When a surface Cu atom (bonded to H and 9 Cu, and to Sb of the adsorbate; 0.1 Å above the adsorbate-free surface's top heavy atom; one of 2 alike) beside reacted SbH3 (split into H2Sb (on Cu) and H (on Cu)) on pristine copper (111) substrate (1.14 nm⁻² coverage) is calculated with r2SCAN on r2SCAN+rVV10 geometries (remark: other products may be lower), the ground-state QTAIM charge of Cu is 0.03 e, the net Bader charge of the core-ionized copper atom, core-hole charge included is 0.54 e and the spread of the Cu 2p3/2 initial-state shifts across like atoms (highest minus lowest) is 0.11 eV.